First-principles data

At the r2SCAN+rVV10 level, an SnS-type monolayer of SnSiSSe (Si and S above, Sn and Se below) (uniform polarization reversal at fixed lattice, s is the path length over all atoms) (remark: not checked against measurements) shows a polar shift of the metal sublattice along the armchair (AC) direction at s = 0.29 Å of 0.56 Å, a polar shift of the metal sublattice along the armchair (AC) direction at s = 0.61 Å of 0.34 Å, a polar shift of the metal sublattice along the armchair (AC) direction at s = 0.91 Å of 0.21 Å, a polar shift of the metal sublattice along the armchair (AC) direction at s = 1.22 Å of 0.22 Å, a polar shift of the metal sublattice along the armchair (AC) direction at s = 1.58 Å of 0.09 Å and a polar shift of the metal sublattice along the armchair (AC) direction at s = 1.94 Å of -0.15 Å.